Simulation summary

| Formula | Space group | Case | Method | Remark | Result |
|---|---|---|---|---|---|
| tantalum arsenide | #109 | hafnium substituting for tantalum, 1 of 18 replaced | DFT (PBEsol) | doubtful | substitutional energy -0.8 eV |
| Y2CaO2(100) surface | #139 | slab thickness = 7.8 Å | r2SCAN meta-GGA | - | WF 2.7 eV |
| In6P5As(100) surface | #5 | slab thickness = 18.8 Å | DFT (PBEsol) | - | ionization potential (IP) 5.1 eV |
| Ge2As2Te5 | P-3m1 | Cl substituting for Te (next to 3 As), 20% Cl | HSE06 hybrid DFT | - | computed energy separation between the highest filled and lowest empty states 0.000 eV |